crystal & case & functional & remark & ground-state intrinsic atomic orbital (IAO) charge on the sulfur atom [e] \\
\hline
HfO2/SiO2 on Si0.75Ge0.25(001) strained to Si & added S atom (bonded to 1 Si at 1.99 Å; 1.6 Å into the amorphous SiO2 from the Si0.75Ge0.25/SiO2 interface at the channel's lower face) at a Si dangling bond (backed by two Ge and one O) with added S (charge 0; spin moment 1 μB; 0.8 Å into the amorphous SiO2 from the Si0.75Ge0.25/SiO2 interface at the channel's lower face) in a stack & HSE06 & one small model of the interface; the alloy is an ordered stand-in & -0.56 \\